| Compound | Space group | Case | Method | Calculated minimum direct energy gap [eV] |
|---|---|---|---|---|
| Al₂GaSb₃ | Pmn2₁, #31 | - | B1WC | 1.660 |
| AsRbZn | P6₃/mmc, #194 | lattice fixed to that of KZnAs | PBEsol | 0.551 |
| Cd₃MgSTe₃ | R3m, #160 | - | HSEsol | 1.229 |
| O₆PbSrTe | P312, #149 | strained +4.5% in shear between [0001] and [11-20] | HSE06 | 3.438 |
| AgCuGa2O4 | P-6m2 | -1.2% biaxial strain in the (0001) plane | r2SCANh | 2.606 |
| ordered MgSe₀.₂₅Te₀.₇₅ | I-42m, #121 | +0.8% biaxial strain parallel to (001) | DD-RSH-CAM+SOC | 3.392 |
| AsCl₃Mg₃ | Pm-3m, #221 | - | HSE06 | 3.127 |
| CdF₄In₂ | I4/mmm, #139 | - | optB88-vdW | 1.573 |